{"compound": "monoclinic Ag5Au3", "space_group": "P2/m", "method": "N12", "ΔEf [eV/atom]": -0.04}
{"compound": "cubic ErOs2", "space_group": "Fd-3m", "method": "DFT (r2SCAN)", "ΔEf [eV/atom]": -0.46}
{"compound": "InGeTe2", "space_group": "Imma", "method": "DFT (r2SCAN)", "ΔEf [eV/atom]": -0.18}
{"compound": "LuCu4", "space_group": "I4/m", "method": "DFT (r2SCAN)", "ΔEf [eV/atom]": -0.13}
{"compound": "trigonal W2VSnSe8", "space_group": "P3m1", "method": "DFT (LDA)", "remark": "doubtful: it includes the strain energy of another functional's geometry", "ΔEf [eV/atom]": -0.33}
{"compound": "MgAl2GeO6", "space_group": "R-3", "method": "DFT (PBEsol)", "ΔEf [eV/atom]": -2.65}
{"compound": "tetragonal RbGeO", "space_group": "I4/mmm", "method": "hybrid DFT (HSE06)", "remark": "doubtful: it includes the strain energy of another functional's geometry", "ΔEf [eV/atom]": -0.79}
{"compound": "monoclinic BaWAs3", "space_group": "C2/m", "method": "DFT (r2SCAN)", "ΔEf [eV/atom]": -0.36}
{"compound": "rhombohedral Cd7HgS7Se", "space_group": "R3m", "method": "SevenNet-l3i5 (machine-learned potential)", "ΔEf [eV/atom]": -0.59}
{"compound": "tetragonal YLuBi", "space_group": "P4/nmm", "method": "PET-OMAD-S (machine-learned potential)", "ΔEf [eV/atom]": -0.63}
{"compound": "hexagonal ZnSc2HfO6", "space_group": "P-6m2", "method": "vdW-DF-cx", "remark": "doubtful: it includes the strain energy of another functional's geometry", "ΔEf [eV/atom]": -3.08}
{"compound": "C18H14O2Se2", "space_group": "P-1", "method": "r2SCAN+D3(BJ)", "ΔEf [eV/atom]": -0.04}
{"compound": "monoclinic Ca2ZnSb2", "space_group": "C2/m", "method": "rVV10", "remark": "doubtful: it includes the strain energy of another functional's geometry", "ΔEf [eV/atom]": -0.68}
{"compound": "trigonal In8N3As4Bi", "space_group": "P3m1", "method": "PET-OMAD-S (machine-learned potential)", "ΔEf [eV/atom]": 0.14}
{"compound": "orthorhombic MnPd11", "space_group": "Immm", "system": "ferromagnetic", "method": "DFT (PBEsol)", "ΔEf [eV/atom]": -0.06}
{"compound": "tetragonal YbGa2Al2", "space_group": "I4/mmm", "method": "DFT (r2SCAN)", "ΔEf [eV/atom]": -0.47}
{"compound": "orthorhombic Ga3AlP3As", "space_group": "Pmm2", "method": "DFT (r2SCAN)", "ΔEf [eV/atom]": -0.55}
{"compound": "rhombohedral MgCuSSe", "space_group": "R3m", "method": "r2SCAN+SOC", "ΔEf [eV/atom]": -0.80}
{"compound": "orthorhombic TaCr2C", "space_group": "Cmmm", "method": "DFT (PBEsol)", "ΔEf [eV/atom]": -0.16}
{"compound": "tetragonal TiSe2 (titanium diselenide)", "space_group": "P42/mnm", "method": "hybrid DFT (HSE06)", "remark": "doubtful: it includes the strain energy of another functional's geometry", "ΔEf [eV/atom]": -1.11}
{"compound": "hexagonal Sc4GaC2Sb", "space_group": "P-6m2", "method": "DFT (PBEsol)", "ΔEf [eV/atom]": -0.69}
{"compound": "ZrS", "space_group": "P63mc", "method": "DFT (PBEsol)", "ΔEf [eV/atom]": -1.18}
{"compound": "CdLaPd2", "space_group": "R-3m", "method": "vdW-DF-cx", "remark": "doubtful: it includes the strain energy of another functional's geometry", "ΔEf [eV/atom]": -0.65}
{"compound": "trigonal Ni3Sn4", "space_group": "P-3m1", "method": "DFT (r2SCAN)", "ΔEf [eV/atom]": -0.07, "expt.": "Ni3Sn4 (C2/m): formation enthalpy = -168 kJ/mol, or -0.249 eV/atom (298 K)"}